First-principles data

[GGA-PBEsol] GaBiSe2 (space group C2/c): mass density = 7.177 g/cc, nearest-neighbor distance averaged over all atoms = 2.619 angstrom, cell length a = 17.33 angstrom, lattice constant b = 3.668 angstrom, c = 6.419 angstrom, conventional-cell β = 97.95 °
[MACE-MPA-0 (machine-learned potential)] orthorhombic BaAlCuS3 (space group #63): heat of formation = -1.13 eV atom⁻¹
[rSCAN] SiO2 (space group I-42d), at 6 GPa: effective mass of electrons = 0.50 m_0; vs experiment: SiO2 (amorphous): electron mass = 0.5 m_e (film, tunnelling effective mass, thermally grown thin oxide, Fowler-Nordheim tunnelling)
[r²SCAN] sinoite (Si2N2O): effective mass of electrons = 0.46 m_0
[r²SCAN] Ni5CuIn9 (space group P31m): D(E) averaged from about 0.4 eV below to about 0.4 eV above EF = 0.288 states/eV per atom
[r²SCAN-L] hexagonal Y3Rh2ZnIn3 (space group #189): calculated E_gap = 0.00 eV
[RS-DDH] CBrF3 (space group Cmc21), on the lattice of CClF3: calculated E_gap = 9.19 eV
[PET-OMat-S (machine-learned potential)] orthorhombic Mg4NiRhPt2Sb4 (space group #23): polycrystalline shear modulus in the Voigt-Reuss-Hill approximation = 21.19 GPa, VRH Young's modulus = 58.17 GPa, Voigt-Reuss-Hill Poisson ratio ν_VRH = 0.373, longitudinal sound velocity vl (polycrystalline) = 3.658 km s⁻¹, polycrystalline transverse sound velocity = 1.647 km s⁻¹, Debye temperature derived from elastic moduli = 203.3 K
[GGA-PBEsol] rhombohedral KLiTlP (space group #160) (remark: doubtful): ε∞ (isotropic average) = 9.685, n_avg (long-wavelength limit, mean over directions) = 3.112
[r²SCAN-L] trigonal Fe6O (space group #162): net spin moment = 2.38 μ_B/atom
[HSE06+BSE] calcite-type GaBO3, in the IrBO3 lattice: reflectance R at λ = 589 nm = 9.937 %, refractive index at 589 nm = 1.921
[GGA-PBEsol] monoclinic Pd2Cd (space group #12): heat of formation = -0.33 eV atom⁻¹